First-principles data

## monoclinic Sr₄PSbICl (space group No. 10)
r²SCAN results
shear modulus (Hill average): 15.18 GPa
Young's modulus (Hill average): 38.44 GPa
Poisson's ratio (Hill average): 0.266
longitudinal speed of sound in a polycrystal: 3.514 km/s
transverse speed of sound in a polycrystal: 1.983 km/s
elastic Debye temperature: 199.2 K

## monoclinic HgZn₃Cd₄Se₄Te₄ (space group No. 8)
Stillinger-Weber (force field) results
shear modulus (Hill average): 20.61 GPa
Young's modulus (Hill average): 54.45 GPa
highest zone-centre vibration of the computed cell: 301.1 cm⁻¹
energy of mixing from CdZnSeTe and CdHgSeTe in the R3m structure: -0.696 meV/atom
Poisson's ratio (Hill average): 0.321
longitudinal speed of sound in a polycrystal: 3.581 km/s